First-principles data

diamond cubic Si (Fd-3m), Ge on Si's site next to Te on Si's site, charge +1, spin 1/2, about C3v symmetry, nucleus: Si with 4 Si at 2.35 to 2.36 Å, 10.06 Å from the atom with the most spin, mean of 3 alike by r²SCAN on HSE06 geometries (remark: probably depends on the cell's size; sensitive to the k-mesh; the isotropic part lacks core polarization) -> isotropic ²⁹Si hyperfine coupling a -16.2 MHz, axial ²⁹Si hyperfine coupling b (A∥ = a + 2b) -0.29 MHz
3C-SiC (F-43m), B on C's site next to a vacancy of C, 3C polytype, charge 0, spin 1/2, about Cs symmetry, nucleus: Si with 3 C at 1.87 to 1.92 Å, with the most spin by DD-PBE0 on HSE06 geometries (remark: the isotropic part lacks core polarization) -> isotropic ²⁹Si hyperfine coupling a -155 MHz, axial ²⁹Si hyperfine coupling b (A∥ = a + 2b) -20.2 MHz